Compound & Symmetry & System & Functional & Remark & Result \\
\hline
SnSi7C8 & R3m & +2.25% shear strain between [11-20] and [1-100] & PBEsol & - & elastic strain energy 3.084 meV atom⁻¹; shear stress component 3.952 GPa \\
Fe$_2$Mn & P-3m1, #164 & -1.5% biaxial strain parallel to (0001) & PBE & doubtful & elastic strain energy 7.654 meV atom⁻¹ \\
Sn2CSi5 & Cmm2 & -1% uniaxial strain along [100] & WC & doubtful & elastic strain energy 0.560 meV atom⁻¹ \\
Ti3VSi2Ge2 & Pmmm & +0.8% biaxial strain in the (001) plane & PBE & - & elastic strain energy 0.784 meV atom⁻¹; average in-plane normal stress (+ tensile, − compressive) 1.132 GPa \\
GeSi & Cm, #8 & +1.6% biaxial strain in (001), no Poisson relaxation & GFN1-xTB (tight binding) & - & elastic strain energy 6.453 meV atom⁻¹; average in-plane normal stress (+ tensile, − compressive) 2.656 GPa \\
FeNNi & P4/mmm, #123 & +0.5% biaxial strain parallel to (001) & PET-OMat-S (machine-learned potential) & - & elastic strain energy 0.636 meV atom⁻¹; average in-plane normal stress (+ tensile, − compressive) 2.071 GPa \\
Al$_2$As$_2$GaP & I-4m2, #119 & +3% biaxial strain parallel to (001) & PBE+D3(BJ) & - & elastic strain energy 13.35 meV atom⁻¹; average in-plane normal stress (+ tensile, − compressive) 3.147 GPa \\
CsKMoF6 & F-43m & +2.4% uniaxial strain along [111] & PET-OMat-S (machine-learned potential) & - & elastic strain energy -0.792 meV atom⁻¹; longitudinal stress in uniaxial tension (+) or compression (−) -0.176 GPa \\
L12 MnNi$_3$ & - & uniaxial strain ε = -2% along [111] & MEAM (force field) & - & elastic strain energy 3.437 meV atom⁻¹; longitudinal stress in uniaxial tension (+) or compression (−) -4.881 GPa \\
Hf2TiCN2 & P3m1 & +1% biaxial strain in the (11-20) plane & SevenNet-l3i5 (machine-learned potential) & - & elastic strain energy 2.896 meV atom⁻¹; average in-plane normal stress (+ tensile, − compressive) 4.027 GPa \\
CHf$_4$N$_4$Ti & R3m, #160 & -4.5% biaxial strain in (0001), no Poisson relaxation & MACE-MPA-0 (machine-learned potential) & - & elastic strain energy 108.8 meV atom⁻¹; average in-plane normal stress (+ tensile, − compressive) -38.02 GPa \\
rhombohedral BaO$_3$Ti & R3m, #160 & uniaxial strain ε = -0.5% along [0001] & rigid-ion Morse (force field) & doubtful & elastic strain energy 0.309 meV atom⁻¹; longitudinal stress in uniaxial tension (+) or compression (−) -1.557 GPa \\
MgCdHgSe3 & P3m1 & +1.6% biaxial strain in the (11-20) plane & MACE-MPA-0 (machine-learned potential) & - & elastic strain energy 3.144 meV atom⁻¹; average in-plane normal stress (+ tensile, − compressive) 1.069 GPa \\
AsBaFZn & P4/nmm, #129 & -2.4% axial strain along [100] at fixed cross-section & PBEsol & - & elastic strain energy 4.502 meV atom⁻¹; longitudinal stress in uniaxial tension (+) or compression (−) -2.993 GPa \\
Ba3Ti2ZrO9 & Cmmm & -0.8% biaxial strain in the (001) plane & r2SCAN & - & elastic strain energy 2.109 meV atom⁻¹; average in-plane normal stress (+ tensile, − compressive) -2.954 GPa \\
Co$_6$NbTa & P-6m2, #187 & uniaxial strain ε = +1.2% along [0001] & PET-OMat-S (machine-learned potential) & - & elastic strain energy 1.757 meV atom⁻¹; longitudinal stress in uniaxial tension (+) or compression (−) 3.812 GPa \\